rev-vdW-DF2 run on CH₂OH on Mo(110) with 4.5 preadsorbed N(CH₃)₂ per nm², cell cross-section 1.12 nm^2 (remark: this method missed its lab check on clean surfaces; the layer rearranges into a higher form than its reference, and a lower one may exist) finished: formation energy relative to CH₄(g), H₂O(g) and H₂(g) = 1.15 eV, change in E_ads with respect to the pristine surface (positive = less strongly bound) = 0.67 eV
LAK on r²SCAN geometries run on a-In-Zn-O (cation ratio In:Zn = 2:1), In atom (bonded to 5 O; 3.85 Å from the defect) at interstitial H (charge -1; as a hydroxyl; nearest metals In at 2.5 Å, In at 2.8 Å, In at 2.8 Å, In at 3.1 Å and In at 3.4 Å) (remark: such values missed their lab check, which had only other elements; a learned potential made the glass; metals trap two of the electrons, and in HSE06 such forms are almost never as stable as charge +1; includes a lasting rearrangement of the glass) finished: nuclear quadrupole interaction constant C_Q(¹¹⁵In) = 267 MHz
PBEsol on rescaled r²SCAN geometries run on Au (Fm-3m), free-standing 1.24 nm thick (100) film, 6 atomic layers (remark: this method missed its lab check on elements' work functions) finished: work function Φ = 5.19 eV
PBEsol with a finer k-mesh on r²SCAN+rVV10 geometries run on ferroelectric orthorhombic (Pca2_1) Hf₀.₅Zr₀.₅O₂(111) sandwiched between short-circuited Cu(111) electrodes, thickness = 6 cation planes, ordered alloy configuration, misfit strain applied to the fcc Cu electrodes, abrupt interfaces and a single domain assumed, polarization w.r.t. nonpolar cubic fluorite (remark: the same calculation in HSE06 missed its lab check; the electrode is strained by up to 5.7%) finished: Φ_n (P pointing away from the interface) = 1.44 eV, electron SBH at the interface on the head side of the polarization vector = 1.32 eV, hole barrier Φ_h at the interface with negative bound polarization charge = 2.58 eV, depth of the valence-band maximum below the electrode Fermi level (P toward the interface) = 2.71 eV
r²SCAN+rVV10 run on ZnMe2 adsorbed on Si0.5Ge0.5(100)-(2×1), with one H on each dimer atom, coverage 0.82 × 10¹⁴ cm⁻², molecular state (remark: not checked against measurements; one random arrangement of the alloy; at best metastable, as a reacted form is lower in r2SCAN+rVV10) finished: adsorbate binding energy E_b (more negative = stronger binding) = -0.43 eV
PBEsol (partly with r²SCAN force constants) + T-matrix and Boltzmann transport run on diamond cubic Si, Cuᵢ, charge state +1, free-carrier scattering neglected, defect concentration 1 × 10²⁰ cm⁻³ (remark: the same calculation in r2SCAN missed its lab check on dopants that give free carriers) finished: lattice thermal conductivity κ_L at 300 K for a boundary mean free path of 20 nm = 12.3 W m-1 K-1, lattice thermal conductivity κ_L at 300 K for a boundary mean free path of 100 nm = 23.7 W m-1 K-1, lattice thermal conductivity κ_L at 300 K for a boundary mean free path of 1000 nm = 36.7 W m-1 K-1
r²SCAN+rVV10 run on wurtzite GaN with La on 33.3% of the cation sites, (0001) film at -2% biaxial strain, one quasi-random Ga32La16N48 cell (remark: not checked against measurements) finished: a-axis lattice parameter = 3.363 Å, cell parameter c = 5.623 Å
DFT (r2SCAN) run on near-interface N_O in an a-Al₂O₃/a-InGaZnO₄ stack, d_int = 0.2 Å (in a-InGaZnO₄, from interface #1) (remark: one site in one model; the glass itself may hold the carrier; includes a wider rearrangement of the stack; the same calculation in HSE06 missed its lab check) finished: (+4/+2) charge transition level above the a-InGaZnO₄ VBM = 0.92 eV, (+2/0) charge transition level above the a-InGaZnO₄ VBM = 1.31 eV, (+2/-1) charge transition level above the a-InGaZnO₄ VBM = 1.33 eV
ωB97M-V//r²SCAN+rVV10 run on H₂Se on amorphous Al₂O₃ with 7.2 OH/nm², coverage 0.90 × 10¹⁴ cm⁻², molecular state (remark: not checked against measurements; one small patch, and a learned potential made the glass; the surface is metastable, as it has a lower form) finished: adsorbate binding energy E_b (more negative = stronger binding) = -0.48 eV
hybrid DFT (HSE06) run on ordered In₀.₇₅Al₀.₂₅As (P4̄3m, cubic), Cr_{Al}, alloy with ordered site occupancies (remark: spin-orbit coupling matters here, and is left out; less sure for a partly filled d or f shell; this method missed its lab check) finished: trap level E_t − E_v (1+/0) = 0.18 eV, trap depth E_c − E_t (1+/0) = 0.86 eV, trap level E_t − E_v (0/1−) = 0.66 eV, trap depth E_c − E_t (0/1−) = 0.38 eV
r²SCAN+rVV10 run on initially clean, siloxane-terminated α-quartz SiO₂(0001) surface after adsorption of 7.0 HCl molecules per nm², 1.44 nm^2 surface supercell (remark: a rebuilt layer, which a real surface needn't reach) finished: Bader charge state (average net charge) of newly added H attached to 1 O = 0.63 e, average H–O bond length of added H bonded to 1 O = 0.965 Å
LAK on r²SCAN geometries run on amorphous In2O3, metal with the most spin at an O vacancy (charge +1) (remark: not checked against measurements; a learned potential made the glass; the isotropic part lacks core polarization; such forms are almost never the stable ones; most sites may ionize in a larger cell) finished: isotropic ¹¹⁵In hyperfine coupling (mean over 6 sites where that is In) = 2523 MHz, minimum isotropic ¹¹⁵In hyperfine coupling constant among 6 sites where that atom is In = 1753 MHz, maximum isotropic ¹¹⁵In hyperfine coupling constant among 6 sites where that atom is In = 3626 MHz, scatter (1σ) of the isotropic ¹¹⁵In hyperfine coupling (over 6 sites where that is In) = 796 MHz
rev-vdW-DF2 run on atomic N adsorbed on N/Ti-terminated TiN(100) finished: minimum N(ads)-N(surf) bond distance = 1.40 Å, smallest bond length between N of the adsorbate and Ti of the surface = 2.03 Å
a mean-field microkinetic model on rev-vdW-DF2 (worse than guessing on published processes) run on thermal ALD of CoSi2 on Si-terminated CoSi2(111) from Co(iPr-amd)2, then SiH4, then H2, doses: 10 Pa for 2 s then 100 Pa for 10 s then 100 Pa for 10 s, with 5 s purges, iPr-amd: N,N'-diisopropylacetamidinate (remark: this model missed its lab check; growth from the precursor alone may be false; the precursor already loosens a ligand as it lands; the model has no sink for the precursor's carbon, so any that stays limits growth; saturation is unsure, as dense layers rebuild the surface; unlimited, CVD-like growth from an endless supply of gas, with solid C favoured) finished: net areal density of Co atoms added per cycle at 300 °C = 2.4 atoms/nm², net areal density of Si atoms added per cycle at 300 °C = 4.8 atoms/nm²
rev-vdW-DF2//r²SCAN+rVV10 run on La₂O₃ (0001) (hexagonal, hydroxylated, 10.0 OH/nm²), reaction O-H* + O-Hf(NMe2)3* → (O)2Hf(NMe2)2* + HNMe2 (later ligand exchange; following O-H* + Hf(NMe2)4 → O-Hf(NMe2)3* + HNMe2; the grafted Hf is bonded to one O and two OH of the surface), periodic surface cell, 1.20 nm² (remark: r2SCAN+rVV10 missed its lab check on barriers) finished: activation energy barrier (E_a) = 0.20 eV, reverse barrier from the adsorbed products = 0.73 eV, overall activation energy, largest rise from any state to a later one, with desorption included = 0.59 eV
transition-state theory on rev-vdW-DF2//r²SCAN+rVV10 run on bare Cu(111), reaction EtI → C2H4I* + H* (by C-H scission; EtI = iodoethane), 0.88 nm² cell, gas at 10 Pa (remark: this method missed its lab check on sticking probabilities; a lower path may exist; with estimated vibrations) finished: log10 of the first-order rate constant for reaction of the adsorbed species, in s⁻¹, at 250 °C = -0.3